formula & space group & theory & remark & energy of mixing ΔE_mix (reference states: Ag3SbO4 and Na3SbO4, both in space group P4122) [meV per atom] \\
\hline
Na7Ag5Sb4O16 & P2 & hybrid DFT (HSE06) & doubtful: the cell and its end members may not have kept one structure & -14.48 \\